compound; space group; system; functional; remark; result
NaBaAgSnS4; I-4, tetragonal; -; PET-OMat-S (machine-learned potential); without LO-TO splitting; highest zone-center phonon 330 cm⁻¹
TlScO2; Ima2, orthorhombic; -; HSE06 hybrid DFT; -; "density 6.379 g/cm³; mean distance to the nearest neighbour 2.134 Å; lattice constant a 6.147 Å; lattice constant b 8.466 Å; lattice constant c 5.629 Å; mean distance from the Sc site to its 4 nearest neighbours 1.991 Å"
MgCdCu3Al; P63mc, hexagonal; -; HSE06 hybrid DFT; -; volume 15.0 Å³ per atom
Ni3Ag3Ga2; Pmmm, orthorhombic; on the lattice of Ni3Cu3Ga2; DFT (PBEsol); -; bulk modulus 344 GPa
Cu9ZnGa2; P4/mmm; -; LDA (VWN); -; density of states within about 0.4 eV of the Fermi level 0.273 states/eV per atom
Zr3SSe5; Cm, monoclinic; -; r2SCAN+D3(BJ); -; calculated smallest direct gap 0.864 eV
C6H4F4Br2N2; P-1, triclinic; -; HSE06+D3; doubtful; electron effective mass 5.54 electron masses
Nb2TaVGe2; Immm, orthorhombic; -; optB88-vdW; -; density of states within about 0.2 eV of the Fermi level 0.649 states/eV per atom
NiMg3; Pm-3m; -; DFT (PBEsol); -; bulk modulus 61 GPa
ZrMoWO8; Cm, monoclinic; -1.5% uniaxial strain along [010]; GLLB-SC; doubtful; hole mass (harmonic mean over directions) 2.441 m_e
Mg4Sn3Se5Te2; R3m, rhombohedral; -; r2SCAN meta-GGA; -; formation energy -0.86 eV per atom
PbMoF6; Fm-3m; -; OFR2; -; "density of states within about 0.2 eV of the Fermi level 1.007 states/eV per atom; spin polarisation near the Fermi level 100 %; largest spin moment on one atom 1.702 μB"
Rb3SbBr6; Fm-3m; -; SevenNet-l3i5 (machine-learned potential); -; volume 44.7 Å³ per atom
MoTaSeTe3; P3m1; -; optB86b-vdW; doubtful: it includes the strain energy of another functional's geometry; formation energy -0.39 eV per atom
C4H12CuN2O4; P21/c, monoclinic; at 0.5 GPa; mTASK; doubtful: the run may have ended in a false, metastable or unconverged electronic or spin state; electron effective mass 6.38 electron masses
Cd2Al3GaTe8; C2, monoclinic; on the lattice of Mg2Al3GaTe8; HSE06 hybrid DFT; -; calculated smallest direct gap 2.430 eV
C20H18; C2, monoclinic; +3.6% biaxial strain in the (001) plane, other dimensions held; r2SCAN+rVV10; -; calculated band gap 3.19 eV
SrMnSb2; P4/nmm, tetragonal; +1.5% biaxial strain in the (001) plane; r2SCAN meta-GGA; -; magnetic moment 0.00 μB per atom
wurtzite MgTe; P63mc; -; r2SCAN meta-GGA; -; elastic Debye temperature 196.4 K
La3Ru2Ge3; C2/m, monoclinic; -1% biaxial strain in the (010) plane; HSE06 hybrid DFT; -; calculated band gap 0.00 eV
TiTaCo4Ir2; Pmm2, orthorhombic; -; r2SCAN meta-GGA; doubtful; "density of states within about 0.2 eV of the Fermi level 0.668 states/eV per atom; spin polarisation near the Fermi level -70.45 %; largest spin moment on one atom 1.727 μB; orbital moment of the most magnetic element 0.049 μB"
Mg2Hg2ZnTe5; R3m, rhombohedral; R3m order with 12% unlike pairs; HSE06 hybrid DFT; -; calculated band gap 0.92 eV
CdPb2ZnO4; Imm2, orthorhombic; at 7.5 GPa; HSE06 hybrid DFT; -; calculated band gap 2.02 eV
CrRuP; Pnma, orthorhombic; at 2.5 GPa; r2SCAN meta-GGA; -; magnetic moment 0.00 μB per atom
Ta6FeP2; P-62m, hexagonal; +3.38% shear strain between [1-100] and [11-20]; r2SCAN meta-GGA; -; "density of states within about 0.2 eV of the Fermi level 0.646 states/eV per atom; energy relative to the unstrained cell 5.747 meV/atom; shear stress 3.510 GPa"
Ru2NiSn3; Cmmm; -; DFT-LDA; -; volume 18.1 Å³ per atom
SrSbS4; P-1, triclinic; -; DFT-LDA; -; electron effective mass 0.53 electron masses
FeCuSi; P63/mmc; -; DFT (PBEsol); not the ground state; magnetic moment 0.40 μB per atom
Ni2AuIn; P42/mmc, tetragonal; -; r2SCAN meta-GGA; -; formation energy -0.05 eV per atom
PbZnSe2; Pmmn; -; vdW-DF3-opt2; -; volume 26.9 Å³ per atom
BiGaWO6; P312; -; r2SCAN meta-GGA; -; "hole mass (harmonic mean over directions) 0.565 m_e; shear modulus (Hill average) 65.40 GPa; Young's modulus (Hill average) 171.5 GPa; elastic constant C11 281.9 GPa; elastic constant C12 134.8 GPa; elastic constant C13 101.7 GPa"
C7F5N; Pc, monoclinic; -; DFT-LDA; doubtful: it includes the strain energy of another functional's geometry; formation energy -0.52 eV per atom